Formula; Space group; Functional; Result; measured
AlFeLaGe2; P3m1, trigonal; DFT (r2SCAN); "maximum on-site magnetic moment 3.07 Bohr magnetons; magnetisation μ0M 0.00 T; modulus of the electron spin polarization P(EF) 0.00 %; energy by which FM order is favored over the best competing order -118 meV per magnetic atom"; -
PtCoMnSi; F-43m, cubic; DFT (r2SCAN); "maximum on-site magnetic moment 3.79 Bohr magnetons; magnetisation μ0M 1.34 T; modulus of the electron spin polarization P(EF) 99 %; energy by which FM order is favored over the best competing order 59.5 meV per magnetic atom"; -
WAl2O5; P-1, triclinic; DFT (r2SCAN); "maximum on-site magnetic moment 0.14 Bohr magnetons; magnetisation μ0M 0.00 T; energy by which FM order is favored over the best competing order 8 meV per magnetic atom"; -
Cr2O3 (chromium(III) oxide); P6322, hexagonal; r2SCAN+U; "maximum on-site magnetic moment 2.43 Bohr magnetons; magnetisation μ0M 0.00 T; energy by which FM order is favored over the best competing order -88 meV per magnetic atom"; Cr2O3 (R-3c): ordered moment 2.8 μB (for Cr, 4.2 K)